Computed values

We ran r2SCAN meta-GGA on orthorhombic CeMnFeB₆ [Imm2, #44] (without spin polarization) and found that its density ρ is 6.53 g/cc, its E_coh is 5.94 eV atom⁻¹ and its electronic density of states at the Fermi level N(E_F) is 0.609 per eV per atom.
We ran r²SCAN+U on orthorhombic CaNiIn₂O₅ [Cmcm, #63] and found that its magnetic moment per atom is 0.0 μ_B/atom.
We ran r2SCAN meta-GGA on trigonal ordered Zr₂Mn₃In₀.₅Ga₀.₅ [P-3m1, #164] and found that its mean atomic volume is 18 Å³/atom.
We ran DFT (PBEsol) on orthorhombic MnRu₂ [Cmcm, #63] and found that its logarithmic average phonon frequency ω_log is 25.0 meV, its clean-limit London penetration depth is 37 nm, its clean-limit coherence length is 187 nm, its relative width of the superconducting gap distribution on the Fermi surface is 33 % and its λ⟨ω²⟩ is 355 meV².
When CuPd2F6 [Pbca] is calculated with r2SCAN meta-GGA, the heat of formation is -1.5 eV atom⁻¹.
We ran r2SCAN meta-GGA on hexagonal Re₂OsC [P6₃mc, #186] and found that its magnetic moment per atom is 0.0 μ_B/atom.
When rhombohedral CaMgCoNi₃ [R3m, #160] is calculated with DFT (PBEsol) (remark: the magnetic order is undecided), the magnetic moment per atom is 0.4 μ_B/atom.
We ran HSE06 hybrid DFT on orthorhombic Be₁₅SiB₂C₆ [Pmmn, #59] and found that its calculated minimum vertical gap between the valence and conduction bands is 0.74 eV.
When orthorhombic LiYZrON₂ [Imm2, #44] is calculated with r²SCAN+rVV10, the density ρ is 5.09 g/cc, the energy relative to competing phases is 90 meV/atom and the E_coh is 6.26 eV atom⁻¹.
We ran r2SCAN meta-GGA on orthorhombic FeNiSi [Pnma, #62] and found that its shear modulus is 85 GPa and its Young's modulus of elasticity is 219 GPa.
When rhombohedral Cu₃AsP [R-3m, #166] is calculated with r²SCAN+rVV10, the density ρ is 6.53 g/cc, the energy relative to competing phases is 24 meV/atom, the E_coh is 3.85 eV atom⁻¹ and the electronic density of states at the Fermi level N(E_F) is 0.40 per eV per atom.
We ran PBEsol+DMFT at 600 K with a fixed double counting on TiNb2Fe6Sn3 [Immm] (double counting: fixed, bands: pbesol, kelvin: 600) and found that its relative DMFT spectral weight of the magnetic ions at the poorer gap edge (taken as 0 for no gap or a gap set by a wide band) is 0.00 %.
We ran r2SCAN meta-GGA on monoclinic Ga₂IrO₅ [P2₁/c, #14] and found that its mean atomic volume is 10 Å³/atom.
When rhombohedral InMoO₃ [R3c, #161] is calculated with r²SCAN+U, the shear modulus is 69 GPa and the Young's modulus of elasticity is 185 GPa.
We ran r2SCAN meta-GGA on tetragonal Mo₂O₃ (molybdenum sesquioxide) [P4/mbm, #127] and found that its magnetic moment per atom is 0.0 μ_B/atom.
We ran r2SCAN meta-GGA on cubic LiCo₂Si [Fm-3m, #225] and found that its density ρ is 6.42 g/cc, its energy relative to competing phases is 8 meV/atom, its E_coh is 4.22 eV atom⁻¹ and its electronic density of states at the Fermi level N(E_F) is 0.34 per eV per atom.
When monoclinic Zn₄BeO₅ [P2₁/c, #14] is calculated with r2SCAN meta-GGA, the magnetic moment per atom is 0.0 μ_B/atom.
We ran r²SCAN+rVV10 on Cu3CdSbS5 [Pm] and found that its density ρ is 4.88 g/cc, its energy relative to competing phases is 65 meV/atom, its E_coh is 3.54 eV atom⁻¹ and its electronic density of states at the Fermi level N(E_F) is 0.30 per eV per atom.
When FeSe2 [Pa-3] is calculated with r2SCAN meta-GGA, the energy relative to competing phases is 52 meV/atom.
When trigonal YCuCdAs₂ [P3m1, #156] is calculated with r²SCAN+U, the mean atomic volume is 22 Å³/atom.
We ran HSE06 hybrid DFT on tetragonal ordered AgGa₀.₅Al₀.₅Te₂ [I-4, #82] and found that its calculated bandgap is 1.6 eV.
We ran r²SCAN+rVV10 on triclinic Cr₂SiSe₅ [P-1, #2] and found that its calculated bandgap is 0.2 eV.
We ran r²SCAN+rVV10 on orthorhombic NiCu₂GeP₄ [Pmn2₁, #31] and found that its density ρ is 5.20 g/cc, its energy relative to competing phases is 157 meV/atom, its E_coh is 4.02 eV atom⁻¹ and its electronic density of states at the Fermi level N(E_F) is 0.27 per eV per atom.
We ran r2SCAN meta-GGA on the trigonal ZrMn₂Ir₃ (10-12) surface [P-3m1, #164] and found that its surface formation energy is 2.2 J/m².